Calculated properties

DFT-r2SCAN predicts that an As-on-In substitution (As$_\text{In}$) (site 2 of 2) in AuSn$_{2}$In$_{2}$ (C222, #21) (8.33% As) has a lattice constant a of 6.526 Å, a lattice constant b of 11.79 Å, a lattice constant c of 6.455 Å, a mean distance from the doped site to its 4 nearest neighbours of 2.796 Å and a change in volume per atom of -0.886 %.
DFT-PBEsol gives an In-on-Sn substitution (In$_\text{Sn}$) (site 2 of 2) in MgCdSn$_{2}$O$_{6}$ (R3, #146) (12.5% In) a lattice constant a of 5.407 Å, a lattice constant c of 14.40 Å, a mean distance from the doped site to its 6 nearest neighbours of 2.183 Å and a change in volume per atom of 0.179 %.